Simulation summary

bare m-HfO$_{2}$($\bar{1}$11) surface, Al atom (bonded to 2 C and Cl, and to O of the surface) of intact adsorbed AlMe2Cl, coverage 0.76 per nm² by r2SCAN ΔSCF on r2SCAN+rVV10 geometries (remark: not checked against measurements) => Al 2p3/2 core-electron binding energy shift (ΔCEBE) relative to Al attached to 2 C and Cl in an isolated (CH3)2AlCl molecule -2.01 eV, initial-state part of the Al 2p3/2 shift (relative to Al bonded to 2 C and Cl in gaseous AlMe2Cl) -0.64 eV, final-state (screening) part of the Al 2p3/2 shift (relative to Al bonded to 2 C and Cl in gaseous AlMe2Cl) -1.37 eV
clean (110)-oriented NiAl surface, Al atom (bonded to O and 2 C, and to Ni of the surface) of intact adsorbed AlMe2(OiPr), coverage 1.08 per nm² by RPBE ΔSCF on r2SCAN+rVV10 geometries (remark: its lab check passed, but had no case like this) => ΔBE(Al 2p3/2) vs. the substrate peak 0.01 eV
amorphous SiO$_{2}$ bearing 4.1 OH groups per square nanometer, Al atom (in C2H6Al; bonded to 2 C, and to 2 O of the surface) of reacted AlHMe2 (split into C2H6Al (on O) and H (on Si)), coverage 0.69 per nm² by PBEsol ΔSCF on r2SCAN+rVV10 geometries (remark: not checked against measurements; one small patch, and a learned potential made the glass; the surface is metastable, as it has a lower form; other products may be lower) => core-level Al 2p3/2 binding-energy shift (relative to Al bonded to H and 2 C in gaseous AlHMe2) -0.77 eV
amorphous Al$_{2}$O$_{3}$ bearing 7.2 OH groups per square nanometer, surface Al atom (bonded to 4 O; 3.0 Å below the adsorbate-free surface's top heavy atom) beside reacted Hf(NEtMe)4 (turned into C12H33HfN4 (with H from the slab, on O)), coverage 0.45 per nm² by PBEsol ΔSCF on r2SCAN+rVV10 geometries (remark: its lab check passed, but had no case like this; one small patch, and a learned potential made the glass; the surface is metastable, as it has a lower form; other products may be lower) => ΔBE(Al 2p3/2) vs. the substrate peak 0.15 eV
clean (10$\bar{1}$0)-oriented AlN surface, surface Al atom (bonded to 3 N, and to C of the adsorbate; level with the adsorbate-free surface's top heavy atom; one of 2 alike) beside intact adsorbed RuCp2, coverage 1.08 per nm² by PBEsol ΔSCF on r2SCAN+rVV10 geometries (remark: its lab check passed, but had no case like this; partly dissociated, with a bond stretched by over 18%) => ΔBE(Al 2p3/2) vs. the substrate peak 0.38 eV
0.5 ML O(3-fold hollow)/Mo(110)-(2×1), Al atom (bonded to 3 Cl, and to O of the surface) of intact adsorbed AlCl3, coverage 0.89 per nm² by r2SCAN ΔSCF on r2SCAN+rVV10 geometries (remark: not checked against measurements; at best metastable, as a reacted form is lower) => shift in Al 2p3/2 core ionisation energy (binding energy plus adsorbate-free surface work function) relative to aluminum attached to 3 Cl in AlCl$_{3}$ gas -2.44 eV, initial-state Al 2p3/2 CLS vs Al bonded to 3 Cl in AlCl$_{3}$(g), after adding Φ of the adsorbate-free surface -0.27 eV, core-hole screening part of ΔE$_{B}$(Al 2p3/2) relative to Al coordinated by 3 Cl in AlCl$_{3}$(g), with the adsorbate-free work function Φ added -2.17 eV
amorphous InGaZnO4 with 6.9 OH per nm², Al atom (in C2H6Al; bonded to 2 C, and to 2 O of the surface) of reacted AlMe3 (split into C2H6Al (on O) and CH3 (on Ga)), coverage 0.86 per nm² by HSE06 ΔSCF on r2SCAN+rVV10 geometries (remark: not checked against measurements; one small patch, and a learned potential made the glass; the surface is metastable, as it has a lower form; other products may be lower) => Al 2p3/2 BE shift from Al bound to 3 C in gas-phase TMA -1.48 eV
clean (110)-oriented RuAl surface, surface Al atom (bonded to 6 Ru and 2 Al, and to Ta of the adsorbate; 0.3 Å below the adsorbate-free surface's top heavy atom) beside intact adsorbed TaCl5, coverage 1.00 per nm² by RPBE ΔSCF on r2SCAN+rVV10 geometries (remark: its lab check passed, but had no case like this; at best metastable, as a reacted form is lower) => ΔBE(Al 2p3/2) vs. the substrate peak -0.28 eV
bare Si(100), with buckled dimers (p(2×2)), Al atom (bonded to C and 2 Cl, and to Si of the surface) of intact adsorbed AlMeCl2, coverage 0.85 per nm² by HSE06 ΔSCF on r2SCAN+rVV10 geometries (remark: not checked against measurements; at best metastable, as a reacted form is lower) => core-level Al 2p3/2 binding-energy shift (relative to Al bonded to C and 2 Cl in gaseous AlMeCl2) -2.18 eV
bare CoSi2(111), ending in a Si-Co-Si trilayer, Al atom (in C2H5Al; bonded to C, and to 3 Si and 3 Co of the surface) of reacted AlEt3 (split into C2H5Al (on Co and Si) and 2 × C2H5 (on Si)), coverage 0.91 per nm² by PBEsol ΔSCF on r2SCAN+rVV10 geometries (remark: not checked against measurements; other products may be lower) => core-level Al 2p3/2 binding-energy shift (relative to Al bonded to 3 C in gaseous AlEt3, after adding the adsorbate-free surface's work function) -1.10 eV
adsorbate-free Rh(111), Al atom (in CH3AlCl; bonded to C and Cl, and to 3 Rh of the surface) of reacted AlMe2Cl (split into CH3AlCl (on Rh) and CH3 (on Rh)), coverage 1.01 per nm² by r2SCAN ΔSCF on r2SCAN+rVV10 geometries (remark: not checked against measurements; other products may be lower) => Al 2p3/2 core-level shift (CLS) referenced to Al coordinated by 2 C and Cl in the free AlMe2Cl molecule, aligned to the vacuum level by adding the adsorbate-free surface's work function -2.70 eV, initial-state part of the Al 2p3/2 shift (relative to Al bonded to 2 C and Cl in gaseous AlMe2Cl, after adding the adsorbate-free surface's work function) 0.44 eV, final-state (screening) part of the Al 2p3/2 shift (relative to Al bonded to 2 C and Cl in gaseous AlMe2Cl, after adding the adsorbate-free surface's work function) -3.14 eV
(111)-oriented TiN with O on every N site of the next growth layer and H attached to one of every three such O atoms, Al atom (bonded to 3 C, and to O of the surface) of intact adsorbed AlMe3, coverage 1.08 per nm² by r2SCAN ΔSCF on r2SCAN+rVV10 geometries (remark: not checked against measurements; an idealized termination) => core-level Al 2p3/2 binding-energy shift (relative to Al bonded to 3 C in gaseous AlMe3, after adding the adsorbate-free surface's work function) -3.16 eV, initial-state part of the Al 2p3/2 shift (relative to Al bonded to 3 C in gaseous AlMe3, after adding the adsorbate-free surface's work function) -1.36 eV, final-state (screening) part of the Al 2p3/2 shift (relative to Al bonded to 3 C in gaseous AlMe3, after adding the adsorbate-free surface's work function) -1.80 eV
adsorbate-free Cu(111), Al atom (bonded to F and 2 C, and to 2 Cu of the surface) of intact adsorbed AlMe2F, coverage 1.14 per nm² by r2SCAN ΔSCF on r2SCAN+rVV10 geometries (remark: not checked against measurements) => core-level Al 2p3/2 binding-energy shift (relative to Al bonded to F and 2 C in gaseous AlMe2F, after adding the adsorbate-free surface's work function) -3.09 eV, initial-state part of the Al 2p3/2 shift (relative to Al bonded to F and 2 C in gaseous AlMe2F, after adding the adsorbate-free surface's work function) -0.01 eV, final-state (screening) part of the Al 2p3/2 shift (relative to Al bonded to F and 2 C in gaseous AlMe2F, after adding the adsorbate-free surface's work function) -3.08 eV
Ir(111)-(2×2) with 0.25 ML of O in fcc sites, Al atom (in AlCl2; bonded to 2 Cl, and to O and Ir of the surface) of reacted AlMeCl2 (split into AlCl2 (on Ir and O) and CH3 (on O)), coverage 0.98 per nm² by r2SCAN ΔSCF on r2SCAN+rVV10 geometries (remark: not checked against measurements; other products may be lower) => core-level Al 2p3/2 binding-energy shift (relative to Al bonded to C and 2 Cl in gaseous AlMeCl2, after adding the adsorbate-free surface's work function) -2.55 eV, initial-state part of the Al 2p3/2 shift (relative to Al bonded to C and 2 Cl in gaseous AlMeCl2, after adding the adsorbate-free surface's work function) 0.20 eV, final-state (screening) part of the Al 2p3/2 shift (relative to Al bonded to C and 2 Cl in gaseous AlMeCl2, after adding the adsorbate-free surface's work function) -2.75 eV
Si$_{3}$N$_{4}$(0001) (β phase, NH$_{2}$: 6.0 nm⁻², NH: 6.0 nm⁻²), Al atom (in AlCl2; bonded to 2 Cl, and to 3 N of the surface) of the adsorbed product of the step N-H* + AlCl3 → N-AlCl2* + HCl, coverage 0.67 per nm² by HSE06 ΔSCF on r2SCAN+rVV10 geometries (remark: not checked against measurements; the product may have lower forms) => Al 2p3/2 binding energy shift relative to Al bonded to 3 Cl in gas-phase AlCl$_{3}$ -4.29 eV